Computed values

the gas-phase protolysis RhCp(CO)2 + PH3 → Rh(PH2)(CO)2 + CpH
functional: ωB97X-D3(BJ)
r_Rh–P (new bond in product 1): 2.27 Å
Rh-P Mayer BO (bond formed, product 1): 0.99
q_Rh (Hirshfeld, product 1): 0.16 e
newly formed H–C bond distance in product 2: 1.11 Å
Mayer bond order of the new H-C bond in the second product: 0.92

gas-phase formation of Rh(CH2CHCH2)2(PH2) and CH3CHCH2 from Rh(CH2CHCH2)3 and PH3 by protonolysis
functional: ωB97X-D3(BJ)
r_Rh–P (new bond in product 1): 2.27 Å
Rh-P Mayer BO (bond formed, product 1): 0.99
q_Rh (Hirshfeld, product 1): 0.28 e
newly formed H–C bond distance in product 2: 1.10 Å
Mayer bond order of the new H-C bond in the second product: 0.96